DFT results

Q: What does r2SCAN on r2SCAN+rVV10 geometries give for a free-standing (101) slab of tetragonal (P42/nmc) Hf0.5Zr0.5O2 with 6 cation layers (indexed on a 3.6 × 3.6 × 5.2 Å cell, Hf and Zr in alternate planes, bare, doped with 1 Ta for Hf and 1 N for O per 45 Å² cell, dopants in the middle layers) (remark: not checked against measurements; the doped film is only metastable)?
A: The solution energy, taking up monoclinic TaON and giving off monoclinic HfO2 is 0.545 eV per Ta and the doping-induced change in vacuum-level offset (absolute value) is 0.01 eV.

Task: estimate the r2SCAN on r2SCAN+rVV10 geometries result for a free-standing HfO2 slab (parent phase: monoclinic P21/c, orientation: (001), cation layers: 6) (2×1 cell, bare, Ta–N codoped (1 Ta for Hf, 1 N for O) per 53 Å² cell, dopants in the second cation layer) (remark: not checked against measurements).
Answer: solution energy, taking up monoclinic TaON and giving off monoclinic HfO2 0.415 eV per Ta and doping-induced shift of the dopant-side vacuum level relative to the far-side vacuum level -0.22 eV